Relaxed structures from a DFT study of the aqueous cleavage of the Hf-O bond of Hf(OH)3-OHf(OH)3 (a cluster model of HfO2) by HF2⁻; 6 further explicit waters

They can include metastable forms and fragments. Learned potentials proposed many of the starting structures.

The products' complex (2 F, 19 H, 2 Hf and 13 O atoms, charge -1, singlet), relaxed in B3LYP-D4 in a continuum of water:
36
pbc="F F F"
O 1.626 -2.65 -1.633
Hf 0.015 -2.459 -0.381
O 0.663 -3.714 1.105
O -1.635 -1.953 1.071
O -0.743 -0.806 -1.444
Hf -1.663 2.017 1.513
O -2.811 0.304 1.182
O 1.146 -0.82 0.692
O -2.233 2.486 3.405
F -0.405 3.636 1.265
F -3.151 3.134 0.693
O 2.746 0.814 -0.72
O -1.193 -3.821 -1.271
O 1.362 3.252 -0.696
O -0.885 1.583 -0.568
O 2.394 -0.537 -3.091
O -0.133 0.82 2.251
H 2.344 -3.27 -1.444
H 1.14 -3.442 1.9
H -2.121 -1.046 1.113
H -3.588 0.32 0.606
H 1.749 -0.226 0.165
H -2.953 3.087 3.638
H 2.137 -1.37 -2.605
H 2.297 1.686 -0.749
H 2.66 0.434 -1.627
H -1.051 -4.214 -2.142
H 0.646 -0.21 1.326
H 0.824 3.58 0.062
H 1.425 3.986 -1.324
H -0.08 2.062 -0.857
H -0.83 0.622 -0.931
H 3.216 -0.755 -3.555
H -1.425 -0.971 -2.11
H -1.587 -2.303 1.973
H 0.098 0.742 3.187

An intermediate (2 F, 19 H, 2 Hf and 13 O atoms, charge -1, singlet), relaxed in B3LYP-D4 in a continuum of water:
36
pbc="F F F"
O 0.115 -0.603 3.089
Hf -0.932 -1.198 1.407
O -0.207 -3.076 1.178
O -1.842 -1.226 -0.648
O 0.747 -0.332 0.348
Hf 1.777 1.559 0.108
O 2.541 3.441 0.287
O -1.793 0.903 1.296
O -0.184 2.367 -0.029
F 3.565 0.766 0.636
F -0.576 -2.394 -2.508
O 1.526 -2.701 -0.969
O -2.637 -1.675 2.323
O 0.178 -0.135 -3.484
O 1.383 1.568 2.396
O -1.736 1.152 -1.942
O 2.042 1.241 -1.855
H -0.343 -0.563 3.941
H -0.734 -3.886 1.181
H -1.354 -1.766 -1.356
H 2.032 4.261 0.327
H -1.18 1.571 0.817
H -0.309 3.321 0.07
H -1.175 1.671 -1.313
H 0.796 -2.628 -1.637
H 1.043 -3.022 -0.174
H -3.494 -1.343 2.615
H -2.032 1.291 2.15
H -0.093 -1.051 -3.179
H 0.238 -0.175 -4.449
H 2.151 1.727 2.964
H 0.919 0.739 2.752
H -1.097 0.804 -2.604
H 1.139 -1.03 -0.227
H -1.915 -0.321 -1.066
H 1.441 0.744 -2.447

An intermediate (2 F, 19 H, 2 Hf and 13 O atoms, charge -1, singlet), relaxed in B3LYP-D4 in a continuum of water:
36
pbc="F F F"
O -2.014 -1.994 1.241
Hf -1.524 -0.014 1.393
O -2.678 0.468 -0.277
O -2.912 0.585 2.732
O 0.171 -0.063 0.014
Hf 2.256 -0.533 -0.268
O 2.15 -0.584 -2.311
O 2.228 -0.694 1.974
O 2.625 1.491 -0.18
F 1.781 -2.533 -0.299
F 4.202 -0.993 -0.064
O -0.074 -0.366 2.888
O -0.352 -1.317 -3.185
O 0.434 2.98 -0.751
O -1.137 1.225 -2.319
O -0.823 -3.082 -1.017
O -0.849 2.205 1.44
H -1.764 -2.608 1.947
H -3.556 0.859 -0.177
H -3.064 1.458 3.116
H 2.382 0.207 -2.817
H 2.65 -1.464 2.384
H 3.496 1.897 -0.288
H 0.119 -2.98 -0.769
H -0.108 0.092 3.739
H 1.29 -0.569 2.422
H -0.649 -1.916 -2.462
H 0.578 -1.096 -2.927
H 1.281 2.486 -0.583
H -0.041 2.434 -1.416
H -0.924 0.364 -2.749
H -1.831 0.997 -1.642
H -1.306 -2.697 -0.245
H -1.533 2.855 1.661
H -0.379 2.549 0.618
H -0.127 0.35 -0.82

An intermediate (2 F, 19 H, 2 Hf and 13 O atoms, charge -1, singlet), relaxed in B3LYP-D4 in a continuum of water:
36
pbc="F F F"
O -2.257 -1.72 1.097
Hf -1.697 0.224 0.695
O -2.572 0.098 -1.438
O -3.52 1.089 1.095
O -0.031 -0.274 -0.273
Hf 1.758 -0.945 -0.841
O 1.561 -0.107 -2.717
O 1.916 -2.01 1.204
O 2.664 0.705 0.143
F 1.118 -2.795 -1.399
F 3.687 -1.586 -1.196
O -0.82 0.615 2.51
O 1.869 0.259 2.729
O 1.385 2.984 -0.242
O -0.903 0.605 -3.432
O -0.303 -3.429 1.725
O -1.163 2.359 0.005
H -3.082 -1.904 1.567
H -3.386 0.592 -1.617
H -4.113 1.654 0.585
H 2.208 -0.255 -3.422
H 1.114 -2.576 1.395
H 3.627 0.787 0.1
H -0.386 -4.191 1.131
H -1.264 1.132 3.195
H 1.92 -1.315 1.912
H 0.89 0.422 2.701
H 2.193 0.581 1.851
H 1.907 2.134 -0.119
H 1.576 3.272 -1.148
H -1.127 0.115 -4.237
H -1.949 0.274 -2.206
H -1.061 -2.822 1.48
H -1.598 3.091 0.468
H -0.193 2.611 -0.096
H 0.033 0.327 -3.204

The reactants' complex (2 F, 19 H, 2 Hf and 13 O atoms, charge -1, singlet), relaxed in B3LYP-D4 in a continuum of water:
36
pbc="F F F"
O 1.617 0.15 -2.772
Hf 0.25 -1.022 -1.841
O 1.477 -2.413 -1.004
O -1.52 -2.154 -0.875
O 0.26 0.064 0.007
Hf 1.387 1.738 0.842
O 0.109 1.274 2.729
O -0.272 -2.07 -3.492
O 2.209 2.135 -0.941
F -2.587 1.541 -0.386
F -0.688 -1.07 2.337
O 1.671 -2.276 1.76
O -1.419 0.42 -2.287
O -0.544 2.82 0.311
O 1.995 3.423 1.765
O -2.879 -0.763 0.899
O 2.716 0.437 1.63
H 2.418 -0.194 -3.191
H 1.603 -3.291 -1.389
H -2.095 -1.651 -0.215
H -0.66 1.852 2.845
H -0.255 0.327 2.686
H 2.077 1.484 -1.668
H -0.177 -0.431 0.734
H 0.794 -1.911 2.021
H -1.394 2.319 0.063
H -2.047 0.217 -2.997
H -1.016 -2.678 -3.587
H -0.801 3.593 0.834
H -1.932 0.885 -1.536
H -2.796 0.138 0.495
H 1.836 3.809 2.635
H -2.138 -0.831 1.551
H 1.61 -2.375 0.78
H -1.281 -2.989 -0.446
H 2.473 -0.509 1.703

The reactants' complex (2 F, 19 H, 2 Hf and 13 O atoms, charge -1, singlet), relaxed in B3LYP-D4 in a continuum of water:
36
pbc="F F F"
O 0.616 0.337 -2.958
Hf -0.54 -0.983 -1.889
O 0.711 -2.565 -1.868
O -1.895 -2.045 -0.394
O 0.32 -0.205 -0.049
Hf 0.887 1.763 0.616
O -2.26 -0.255 2.531
O -1.731 -1.636 -3.363
O 2.103 1.686 -1.336
F -3.608 -0.258 0.226
F -0.442 -2.071 1.755
O 2.044 -1.85 2.434
O -2.016 0.709 -1.521
O -0.514 2.688 -0.567
O 2.017 3.333 1.184
O 2.613 0.522 1.441
O -0.254 1.645 2.244
H 0.25 0.873 -3.677
H 1.412 -2.695 -1.215
H 1.585 1.169 -2.043
H -2.811 -0.207 1.709
H -1.612 -0.974 2.337
H 2.983 1.282 -1.283
H 0.139 -0.827 0.694
H 2.54 -2.568 2.014
H -2.659 -1.445 -0.127
H -2.707 0.453 -0.834
H -2.658 -1.546 -3.614
H -0.244 3.246 -1.31
H -1.527 1.508 -1.162
H 2.422 -0.398 1.808
H 2.956 3.541 1.106
H 3.187 0.968 2.084
H 1.087 -2.011 2.196
H -1.39 -2.203 0.454
H -1.003 1.018 2.377

A reactant or product on its own (2 F, 13 H and 6 O atoms, charge -1, singlet), relaxed in B3LYP-D4 in a continuum of water:
21
pbc="F F F"
F 1.993 -0.376 0.995
O -0.954 1.733 0.877
O 0.007 0.367 -2.372
O 0.938 -1.803 -0.866
O 1.347 1.786 -0.34
O -1.811 -1.937 -0.259
O -0.091 -0.135 2.474
F -2.233 0.689 -0.835
H -0.059 1.89 0.415
H -1.583 1.254 0.105
H -0.726 1.027 1.571
H -0.855 0.493 -1.915
H 0.766 -0.267 1.962
H 1.52 -2.534 -1.124
H 1.41 -1.307 -0.133
H 0.992 1.395 -1.173
H 0.358 -0.464 -1.981
H -2.032 -1.001 -0.461
H 1.689 0.995 0.162
H -0.85 -1.993 -0.45
H 0.173 0.186 3.349
